formula; space group; case; expt.; functional; remark; result
In3AlO6; R3; -; -; SevenNet-0 (machine-learned potential); -; bulk modulus B0 160 GPa
ordered Ge₁.₅Si₁.₅N₄; Pm; -; -; DFT-LDA; doubtful; electron band mass 0.47 m_e
Al1 B1 N2; P3m1; pressurized to 4 GPa; -; DFT (PBEsol); -; calculated minimum vertical band gap 5.136 eV
HfZrSi2O8; Amm2; at 6 GPa; -; PBE+D3(BJ); -; hole eff. mass (directional harmonic avg.) 1.276 m_e
fluorite-type CoSi2; Fm-3m; +2.4% biaxial strain in the (001) plane, other dimensions held; -; r2SCAN meta-GGA; -; "D(E) averaged from about 0.2 eV below to about 0.2 eV above EF 0.340 states/eV per atom; average band velocity magnitude at EF 7.541 10⁵ m/s; energy relative to the unstrained structure 17.92 meV atom⁻¹; average of the two in-plane principal stresses (tension taken as positive) 9.133 GPa"
Al1 N8 Y7; Cm; -; -; r2SCAN meta-GGA; -; average nearest-neighbor distance at the 4-coordinate Y site 2.322 Å
Nb3 Se8 W1; Imm2; -; -; GFN1-xTB (tight binding); doubtful: this method may have relaxed the cell to another structure than the given one; mean atomic volume 19 Å^3/atom
Ba1 Te6 Zr1; Amm2; -1.5% (001) biaxial strain; -; PBE+D3(BJ); -; "D(E) averaged from about 0.2 eV below to about 0.2 eV above EF 0.350 states/eV per atom; energy relative to the unstrained structure 6.358 meV atom⁻¹; average of the two in-plane principal stresses (tension taken as positive) -2.360 GPa"
Au1 Pt3; Cmmm; -; -; DFT (PBEsol); -; ΔEf 0.0 eV atom⁻¹
In4AlPAs4; I4mm; -; -; DFT (PBE); -; "mass density 5.949 g/cm³; nearest-neighbor distance averaged over all atoms 2.699 Å; lattice parameter a 3.940 Å; unit-cell parameter c 29.38 Å; average nearest-neighbor distance at the 6-coordinate Al site 2.698 Å"
BaGd; Pm-3m; +2% biaxial strain in the (001) plane; -; r2SCAN meta-GGA; -; "average band velocity magnitude at EF 3.957 10⁵ m/s; largest local spin magnetic moment μ_spin 7.062 μ_B"
Al3 In2 N7 Sc2; Cm; -1.5% (001) biaxial strain; -; DFT (PBEsol); -; cell parameter along the b axis 4.363 Å
Ge2 Pd1 Pt1; Pmc2₁; -; -; DFT (PBEsol); -; mean atomic volume 16 Å^3/atom
Co1 Ir1 Si2; P2₁; +1.2% uniaxial strain parallel to [001]; -; PET-OMAD-S (machine-learned potential); -; mean atomic volume 12 Å^3/atom
Mo2 S5 Se3 W2; -; free-standing 2D crystal, +3.6% in-plane uniaxial strain perpendicular to the shortest lattice vector; -; MS2; doubtful; ionization potential (IP) 5.4 eV
gamma-P₃N₅; -; -3.6% (001) biaxial strain; -; rSCAN; -; electron band mass 1.26 m_e
La1 Lu1 O6 Sc2; P-3m1; -; -; r2SCAN meta-GGA; -; electron band mass 0.94 m_e
half-Heusler TiCoSb; -; -1.2% (111) biaxial strain; -; PET-OMat-S (machine-learned potential); -; "energy relative to the unstrained structure 3.686 meV atom⁻¹; average of the two in-plane principal stresses (tension taken as positive) -2.961 GPa"
Fe1 Se1 Te1; Pmn2₁; -; -; MACE-MPA-0 (machine-learned potential); -; "Hill shear modulus 69.49 GPa; Young's modulus (Voigt–Reuss–Hill average) 161.5 GPa; ν_VRH 0.162; polycrystalline longitudinal elastic wave velocity vl 4.704 km s⁻¹; speed of sound (shear waves, polycrystal) 2.988 km s⁻¹; Debye characteristic temperature from elastic data 368.8 K"
Ge1 S1 Se1; -; free-standing 2D crystal, -0.8% in-plane biaxial strain; -; PET-OMat-S (machine-learned potential); -; "energy relative to the unstrained structure 1.313 meV atom⁻¹; average in-plane stress σ2D (+ tensile, − compressive) -0.743 N/m"
Cu3 S1 Se3 Ta1; R3m; -; -; DFT (PBEsol); -; ΔEf -0.5 eV atom⁻¹
Se2 Si1; C2; +1% (001) biaxial strain; unstrained Se2 Si1 (Ibam): density = 3.65 g/cm³; DFT (PBEsol); -; "lattice parameter a 8.788 Å; cell parameter along the b axis 10.18 Å; unit-cell parameter c 8.486 Å; mass density 3.307 g/cm³; nearest-neighbor distance averaged over all atoms 2.297 Å; min. Si–1NN distance 2.275 Å"
N2 Ta1 Zr1; P3m1; -; -; MACE-MPA-0 (machine-learned potential); doubtful: it relaxed to a cell whose proportions differ from the given one's by over 8%; "single-crystal elastic constant C44 40.95 GPa; ν_VRH 0.414; polycrystalline longitudinal elastic wave velocity vl 4.881 km s⁻¹; speed of sound (shear waves, polycrystal) 1.868 km s⁻¹; Debye characteristic temperature from elastic data 263.6 K"
Fe1 Mn1 Ta1; Amm2; -; -; DFT (PBEsol); -; mean atomic volume 12 Å^3/atom